## c-Si, Ge_Si-Zn_Si pair, charge -1, spin 1/2, about Cs symmetry, nucleus: Si with 4 Si at 2.35 to 2.36 Å, 3.81 Å from the atom with the most spin
HSE results
remark: sensitive to the k-mesh
Voronoi atomic spin population ρ: 0.032 electrons
net s-electron spin within the atom's projector augmented-wave sphere: 0.002 electrons
p-projected spin magnetization within the atom's PAW sphere: 0.013 electrons
integrated d spin density inside the atomic PAW sphere: 0.001 electrons

## α-quartz SiO2 (P3221), As on Si's site next to C on Si's site, charge 0, spin 1/2, about C1 symmetry, nucleus: Si with 4 O at 1.61 to 1.62 Å, 3.18 Å from the atom with the most spin
PBEsol on HSE06 geometries results
remark: this charge is never the stable one
Voronoi atomic spin population ρ: 0.007 electrons

## 4H-SiC, point defect Fe_Si, 4H polytype, charge +2, spin 1, on the hexagonal site of Si, about C3v symmetry, nucleus: C with 4 Si at 1.88 to 1.90 Å, 4.74 Å from the atom with the most spin, mean of 6 alike
r²SCAN on HSE06 geometries results
remark: may be spin-contaminated
Voronoi atomic spin population ρ: -0.015 electrons

## β-Si3N4 (P63/m), C on Si's site next to a vacancy of N, charge 0, spin 1/2, on the N site with 3 Si at a mean 1.73 Å, about Cs symmetry, nucleus: Si with 4 N at 1.72 to 1.76 Å, 2.83 Å from the atom with the most spin, mean of 2 alike
r²SCAN on HSE06 geometries results
Voronoi atomic spin population ρ: 0.018 electrons

## monoclinic HfO2 (P21/c), interstitial Fe, charge 0, spin 1, about C1 symmetry, nucleus: Hf with 7 O at 2.10 to 2.24 Å and 1 Fe at 2.73 Å, 2.73 Å from the atom with the most spin
HSE results
Voronoi atomic spin population ρ: -0.150 electrons
net s-electron spin within the atom's projector augmented-wave sphere: -0.001 electrons
p-projected spin magnetization within the atom's PAW sphere: -0.003 electrons
integrated d spin density inside the atomic PAW sphere: -0.131 electrons

## sinoite (Si₂N₂O), point defect Al_Si, charge +1, spin 1, about C1 symmetry, nucleus: Si with 1 O at 1.61 Å and 3 N at 1.70 to 1.76 Å, 1.76 Å from the atom with the most spin
HSE results
Voronoi atomic spin population ρ: -0.007 electrons
net s-electron spin within the atom's projector augmented-wave sphere: -0.003 electrons
p-projected spin magnetization within the atom's PAW sphere: -0.009 electrons
integrated d spin density inside the atomic PAW sphere: 0.001 electrons